Calculated properties

When a Zn atom (bonded to 5 O; 2.77 Å from the defect) at interstitial H (charge -1; as H on metal; nearest metals In at 1.9 Å, In at 2.0 Å, Zn at 2.3 Å, Zn at 2.8 Å and In at 3.2 Å) in amorphous multicomponent oxide with In, Ga and Zn cations in a mole ratio of 3:1:2 is calculated with LAK on r2SCAN geometries (remark: such values missed their lab check; a learned potential made the glass; usually not the lowest form at this charge), the ⁶⁷Zn NMR quadrupolar coupling parameter C_Q is 28.0 MHz.

We ran LAK on r2SCAN geometries on a Zn atom (bonded to 4 O at 1.92 to 2.17 Å) in amorphous oxide of In and Zn in the atomic ratio 1:5 (melt-quench model no. 4, without defects) (remark: such values missed their lab check; a learned potential made the glass) and found that its ⁶⁷Zn NMR quadrupolar coupling parameter C_Q is 33.3 MHz.

When a Zn atom (bonded to 3 O and 1 H; to 4 O without the defect; 1.65 Å from the defect) at an O vacancy holding one H (charge -1; as H on metal; the missing O was bonded to 2 Ga and 1 Zn; nearest metals Zn at 1.8 Å, Ga at 1.8 Å, Ga at 2.4 Å, Ga at 3.0 Å and Ga at 3.2 Å) in amorphous oxide of Ga and Zn in the atomic ratio 2:1 is calculated with DFT (r2SCAN) (remark: such values missed their lab check; a learned potential made the glass; it may ionize in a larger cell; metals trap two of the electrons; the sign means little, as η is near 1), the ⁶⁷Zn NMR quadrupolar coupling parameter C_Q is 13.7 MHz and the quadrupole asymmetry parameter η is 0.90.

We ran HSE06 on r2SCAN geometries on a Zn atom (neighbours O at 1.90, 1.91, 2.02 and 2.04 Å; nearest metal Zn at 2.86 Å; 2.56 Å from the defect) at interstitial H (charge +1; as a hydroxyl; nearest metals Zn at 2.3 Å, Zn at 2.4 Å, Zn at 2.6 Å, In at 2.8 Å and Zn at 3.0 Å) in amorphous In-Ga-Zn oxide (In:Ga:Zn = 5:1:3) (remark: such values missed their lab check; a learned potential made the glass) and found that its ⁶⁷Zn NMR quadrupolar coupling parameter C_Q is -21.8 MHz and its quadrupole asymmetry parameter η is 0.59.